Calculated properties

| Compound | Space group | Case | Functional | Remark | Result |
|---|---|---|---|---|---|
| CdSnS2 | P63mc | - | r²SCAN+rVV10 | - | frequency of the lowest Γ-point optical mode (negative values denote imaginary frequencies) 22.18 cm^-1 |
| CdI2-type SiS2 | P-3m1 | uniaxially strained by -1% along [11-20] | optB88-vdW | - | frequency of the lowest Γ-point optical mode (negative values denote imaginary frequencies) 224.5 cm^-1 |
| HfTiAu2 | P4mm | at 7.5 GPa | PBEsol | - | frequency of the lowest Γ-point optical mode (negative values denote imaginary frequencies) 110.2 cm^-1 |
| Al4P3As | P-4m2 | +2% biaxial strain in the (001) plane, other dimensions held | HSE06 | - | frequency of the lowest Γ-point optical mode (negative values denote imaginary frequencies) 105.6 cm^-1 |
| monoclinic GaSeI | P2_1/m | - | r²SCAN+D3(BJ) | - | frequency of the lowest Γ-point optical mode (negative values denote imaginary frequencies) 39.77 cm^-1 |
| monoclinic GaIn3Se2S2 | Cm | P = 3 GPa | HSE06+D3(BJ) | - | frequency of the lowest Γ-point optical mode (negative values denote imaginary frequencies) 52.23 cm^-1 |
| orthorhombic Ir5Mo | Cmmm | - | HSE06 | - | frequency of the lowest Γ-point optical mode (negative values denote imaginary frequencies) 88.62 cm^-1 |
| hexagonal PbFe3 | P6_3/mmc | - | PBEsol | - | frequency of the lowest Γ-point optical mode (negative values denote imaginary frequencies) 88.19 cm^-1 |
| B19 MoIr | Pmma | +2% biaxial strain in the (001) plane, other dimensions held | HSE06 | doubtful: differences from other cells or methods may come from unequal k-meshes, smearings or other settings | frequency of the lowest Γ-point optical mode (negative values denote imaginary frequencies) -117.8 cm^-1 |
| scheelite-type WCaO4 | - | P = 3 GPa | PBEsol | - | frequency of the lowest Γ-point optical mode (negative values denote imaginary frequencies) 74.63 cm^-1 |
| monoclinic NiCaBa | P2_1/m | - | r²SCAN | - | frequency of the lowest Γ-point optical mode (negative values denote imaginary frequencies) 45.76 cm^-1 |
| monoclinic CsHSe | P2_1/m | - | SG4 | - | frequency of the lowest Γ-point optical mode (negative values denote imaginary frequencies) 17.52 cm^-1 |
| trigonal SrBaSeSO8 | P3m1 | (10-10) biaxial strain, ε = -1% | r²SCAN | - | frequency of the lowest Γ-point optical mode (negative values denote imaginary frequencies) -63.45 cm^-1; average high-frequency dielectric constant 2.447; polarization-averaged long-wavelength refractive index 1.564 |
| cubic Ag3Pt | Pm-3m | uniaxially strained by +2% along [001], zero transverse strain | EAM (force field) | - | frequency of the lowest Γ-point optical mode (negative values denote imaginary frequencies) 90.52 cm^-1 |
| Sr2CuO2F | R-3m | - | PBEsol | - | frequency of the lowest Γ-point optical mode (negative values denote imaginary frequencies) 59.38 cm^-1 |
| triclinic In2BiKI5Cl | P1 | - | PBEsol | - | frequency of the lowest Γ-point optical mode (negative values denote imaginary frequencies) 26.41 cm^-1; average high-frequency dielectric constant 5.179; polarization-averaged long-wavelength refractive index 2.276 |
| tetragonal AuCuBa2O4 | P4/mmm | (100) biaxial strain, ε = -2% | SevenNet-0 (machine-learned potential) | - | frequency of the lowest Γ-point optical mode (negative values denote imaginary frequencies) 56.72 cm^-1 |
| orthorhombic Na3AsS4 | Pmn2_1 | lattice fixed to that of Ag3AsS4 | PBEsol | - | frequency of the lowest Γ-point optical mode (negative values denote imaginary frequencies) 44.97 cm^-1 |
| tetragonal ordered W1.5Mo1.5Pt | P-4m2 | - | HSE06 | - | frequency of the lowest Γ-point optical mode (negative values denote imaginary frequencies) 103.8 cm^-1 |
| tetragonal CoZr2 | I4/mcm | - | r²SCAN | - | frequency of the lowest Γ-point optical mode (negative values denote imaginary frequencies) 86.11 cm^-1 |
| tetragonal ScCuSiTe4 | I-4 | - | PBEsol | - | frequency of the lowest Γ-point optical mode (negative values denote imaginary frequencies) 36.26 cm^-1 |
| NiSnF6 | R-3 | at 5 GPa | HSEsol | - | frequency of the lowest Γ-point optical mode (negative values denote imaginary frequencies) 161.7 cm^-1 |
| omega-phase Ti | - | uniaxially strained by +0.75% along [0001] | HSE06 | - | frequency of the lowest Γ-point optical mode (negative values denote imaginary frequencies) 124.8 cm^-1 |
| orthorhombic ZnPtHf | Cmcm | - | HSE03 | - | frequency of the lowest Γ-point optical mode (negative values denote imaginary frequencies) 63.57 cm^-1 |